First-principles data

We ran r2SCAN0 on InAl3P2As2 [R3m] (+2% biaxial strain in the (0001) plane) and found that its calculated band gap Eg is 2.9 eV.
When Ba2PtAu [Amm2] (at 6 GPa) is calculated with HSE06, the calculated band gap Eg is 0.0 eV.
We ran r2SCAN on TiTaGe [#59] and found that its calculated band gap Eg is 0.0 eV.
When Hf₂CdC [#160] is calculated with LDA, the calculated band gap Eg is 0.0 eV.
We ran LDA on BaSe2 [C2/m] (remark: doubtful: the k-mesh, or the interpolation on it, may be too coarse) and found that its calculated band gap Eg is 0.0 eV.
When RuPtGa₂ [#225] is calculated with LDA, the calculated band gap Eg is 0.0 eV.
When NBrCl [#2] is calculated with rVV10, the calculated band gap Eg is 1.5 eV.
When SrScInO4 [Cmc21] is calculated with HSE06, the calculated band gap Eg is 4.8 eV.